{"formula": "monoclinic HfO2", "sg": "P21/c", "case": "Sn on Hf's site, net spin 1 μB at charge -1 and 0 μB at charge -2", "xc": "HISS", "remark": "one charge is never the lowest (negative U); the host also self-traps holes; such values missed their lab check", "PL FWHM (0 K, hole capture, initial charge -2) [eV]": 0.60}
{"formula": "4H-CSi", "sg": "P63mc, hexagonal", "case": "Ta_i center, net spin 1 μB at charge +4 and 0 μB at charge +3", "xc": "DD-r2SCAN", "remark": "the same atoms are lower as another defect; an unsure charge correction; such values missed their lab check", "full width at half maximum of the emission band at 0 K for electron capture at charge +4 [eV]": 0.34}
{"formula": "β-N4Si3", "case": "O_N center, on the N site with 3 Si neighbours at a mean 1.74 Å, net spin 1 μB at charge -2 and 0 μB at charge -3, in a metastable form at charge -3", "xc": "DFT-HSE06", "remark": "it has rearranged away from the named sites; one charge is never the lowest (negative U); such values missed their lab check", "PL FWHM (0 K, hole capture, initial charge -3) [eV]": 0.62}
{"formula": "diamond cubic Si", "sg": "Fd-3m", "case": "interstitial C next to interstitial H, net spin 1 μB at charge 0 and 0 μB at charge -1", "xc": "DD-r2SCAN", "remark": "such values missed their lab check", "PL FWHM (0 K, hole capture, initial charge -1) [eV]": 0.15}